Simulation summary

r2SCAN meta-GGA gives Bi1 Ga1 Te2(10-10) (R-3m) (5.1 Å film) a mean NN distance of 2.936 Å, a geometric slab thickness excluding atomic radii of 4.398 Å and a minimum atomic pair distance r_min of 2.850 Å.

r2SCAN meta-GGA predicts that Fe1 Ru3 Sc4(100) (I4/mmm) (6.7 Å film) has a mean NN distance of 2.689 Å, a geometric slab thickness excluding atomic radii of 4.685 Å and a minimum atomic pair distance r_min of 2.628 Å.

r2SCAN meta-GGA gives Ir3 Mg1 Nb2(110) (P4/mmm) (4.1 Å film) a mean NN distance of 2.634 Å, a geometric slab thickness excluding atomic radii of 2.342 Å and a minimum atomic pair distance r_min of 2.535 Å.

r2SCAN meta-GGA gives As1 In4 N1 P2(010) (Cm) (4.0 Å film) a mean NN distance of 2.294 Å, a geometric slab thickness excluding atomic radii of 3.188 Å and a minimum atomic pair distance r_min of 2.063 Å.

DFT (PBEsol) predicts that a (11-20) film of Ag1 Ba2 Si1 (about 9 Å thick (on the ordered crystal's own axes), with Zn for the outermost Ag) has a mean NN distance of 2.862 Å, a thickness excluding van der Waals radii of 6.847 Å and a first-neighbor distance from a substitutional site to the film's host atoms of 2.382 Å.

r2SCAN meta-GGA predicts that Ge2 Pd6 S1(10-10) (P-62m) (12.0 Å film) has a mean NN distance of 2.471 Å, a geometric slab thickness excluding atomic radii of 10.11 Å and a minimum atomic pair distance r_min of 2.404 Å.

r2SCAN meta-GGA predicts that Ca4 N1 Sn2(001) (I41/amd) (21.5 Å film) has a mean NN distance of 2.633 Å, a geometric slab thickness excluding atomic radii of 19.36 Å and a minimum atomic pair distance r_min of 2.275 Å.

r2SCAN meta-GGA predicts that Ag1 W6(10-10) (R-3) (3.4 Å film) has a mean NN distance of 2.544 Å, a geometric slab thickness excluding atomic radii of 2.968 Å and a minimum atomic pair distance r_min of 2.510 Å.